First-principles data

RbLi2AsBr6 (space group R-3) by PET-OMAD-S (machine-learned potential) => formation energy -1.27 eV/atom
PdPtSi2 (space group Pmc21) by r²SCAN => electron-phonon coupling constant λ 0.410, electrons' mean free path at 300 K 8.089 nm
NaBGeO4 (space group I-4) by GGA-PBEsol => elastic constant C33 127.5 GPa, elastic constant C44 46.20 GPa, Poisson's ratio (Hill average) 0.282, longitudinal speed of sound in a polycrystal 6.634 km/s, transverse speed of sound in a polycrystal 3.655 km/s, elastic Debye temperature 537.3 K
Bi2GeS (space group I-42d), at the lattice parameters of Tl2GeS by PET-MAD-S 1.6 (machine-learned potential) (remark: without LO-TO splitting) => highest zone-center phonon 194 cm-1